Simulation summary

formula  space group  experiment  method  result
GaPt3Ca2  No. 166  -  DFT-r2SCAN  density 11.00 g/cm^3; E_hull (compound itself excluded from the hull) -19 meV per atom; crystal binding energy relative to isolated atoms 5.06 eV/atom; N(E_F) 0.38 per eV per atom
Cu11HoSi  No. 12  -  DFT-r2SCAN  density 8.90 g/cm^3; E_hull (compound itself excluded from the hull) 27 meV per atom; N(E_F) 0.34 per eV per atom
In2SnSe  I-42d  -  r2SCAN+rVV10  density 5.44 g/cm^3; E_hull (compound itself excluded from the hull) 54 meV per atom; crystal binding energy relative to isolated atoms 3.13 eV/atom
BiAlCa  No. 139  -  r2SCAN+rVV10  density 5.76 g/cm^3; E_hull (compound itself excluded from the hull) 234 meV per atom; crystal binding energy relative to isolated atoms 3.25 eV/atom; N(E_F) 0.46 per eV per atom
CrCaTeO6  No. 163  -  r2SCAN+rVV10  density 4.71 g/cm^3; E_hull (compound itself excluded from the hull) 17 meV per atom; crystal binding energy relative to isolated atoms 4.94 eV/atom
Ba3Ca4Sn4  Immm  -  r2SCAN+rVV10  density 4.38 g/cm^3; E_hull (compound itself excluded from the hull) 10 meV per atom; crystal binding energy relative to isolated atoms 3.49 eV/atom
Bi3Ga3Zr10  No. 189  -  DFT-r2SCAN  density 8.24 g/cm^3; E_hull (compound itself excluded from the hull) 46 meV per atom; crystal binding energy relative to isolated atoms 5.04 eV/atom; N(E_F) 0.52 per eV per atom
WZnAl2  P4/nmm  -  DFT-PBEsol  density 8.71 g/cm^3; E_hull (compound itself excluded from the hull) 24 meV per atom; N(E_F) 0.09 per eV per atom
Al5Mn2Ti  No. 123  -  DFT-r2SCAN  density 4.06 g/cm^3; E_hull (compound itself excluded from the hull) 130 meV per atom; crystal binding energy relative to isolated atoms 3.90 eV/atom; N(E_F) 0.44 per eV per atom
Co3Mn5  No. 229  -  r2SCAN+rVV10  density 7.79 g/cm^3; E_hull (compound itself excluded from the hull) 68 meV per atom; crystal binding energy relative to isolated atoms 4.19 eV/atom; N(E_F) 0.15 per eV per atom
AlLa3Ge  No. 26  -  DFT-r2SCAN  density 5.69 g/cm^3; E_hull (compound itself excluded from the hull) 45 meV per atom; crystal binding energy relative to isolated atoms 4.46 eV/atom; N(E_F) 0.38 per eV per atom
InTe  No. 194  InTe (I4/mcm): density 6.29 g/cm³ (298 K)  r2SCAN+rVV10  density 5.60 g/cm^3; E_hull (compound itself excluded from the hull) -40 meV per atom; crystal binding energy relative to isolated atoms 3.01 eV/atom
RhNiAs6  No. 12  -  r2SCAN+rVV10  density 6.86 g/cm^3; E_hull (compound itself excluded from the hull) 32 meV per atom; crystal binding energy relative to isolated atoms 3.97 eV/atom; N(E_F) 0.38 per eV per atom
V2GeN  No. 194  -  DFT-PBEsol  density 6.89 g/cm^3; E_hull (compound itself excluded from the hull) 17 meV per atom; N(E_F) 0.94 per eV per atom
Cu16Zn8Sn7SiS32  Cm  -  r2SCANh  density 4.53 g/cm^3; E_hull (compound itself excluded from the hull) 9 meV per atom
Ru15PtB24  P3m1  -  DFT-r2SCAN  density 8.67 g/cm^3; E_hull (compound itself excluded from the hull) 32 meV per atom; crystal binding energy relative to isolated atoms 6.53 eV/atom; N(E_F) 0.25 per eV per atom
GdCu5  P6/mmm  -  DFT-r2SCAN  density 8.95 g/cm^3; E_hull (compound itself excluded from the hull) -20 meV per atom; crystal binding energy relative to isolated atoms 4.08 eV/atom; N(E_F) 0.57 per eV per atom
Pt4Ba3As4  No. 71  -  DFT-r2SCAN  density 9.53 g/cm^3; E_hull (compound itself excluded from the hull) 85 meV per atom; crystal binding energy relative to isolated atoms 4.63 eV/atom; N(E_F) 0.52 per eV per atom
CrBaP2O7  No. 2  -  r2SCAN+U  density 4.15 g/cm^3; E_hull (compound itself excluded from the hull) 1 meV per atom
SnCdTl2Te4  No. 121  -  r2SCAN+rVV10  density 7.28 g/cm^3; E_hull (compound itself excluded from the hull) -16 meV per atom; crystal binding energy relative to isolated atoms 2.80 eV/atom
ilmenite-type LiAsO3  R-3  LiAsO3 (C2/c): density 3.66 g/cm³ (single crystal, pycnometry)  optB86b-vdW  density 4.47 g/cm^3; E_hull (compound itself excluded from the hull) -61 meV per atom
Y5In2O2  Imma  -  DFT-r2SCAN  density 5.50 g/cm^3; E_hull (compound itself excluded from the hull) 81 meV per atom; crystal binding energy relative to isolated atoms 5.14 eV/atom; N(E_F) 0.44 per eV per atom
In2AgSbTe2  No. 8  -  r2SCAN+rVV10  density 5.80 g/cm^3; E_hull (compound itself excluded from the hull) 26 meV per atom; crystal binding energy relative to isolated atoms 2.96 eV/atom
Ti5VC5  C2/m  -  DFT-PBEsol  density 5.04 g/cm^3; E_hull (compound itself excluded from the hull) 66 meV per atom; N(E_F) 0.38 per eV per atom